DFT results

At the SCAN+rVV10 level, the neutral O(i) defect in FrYO2 [P6_3/mmc, hexagonal] (32-atom simulation cell) shows a cell spin magnetic moment of 2 μ_B and a maximum spin magnetic moment on a single atom of 0.881 μ_B.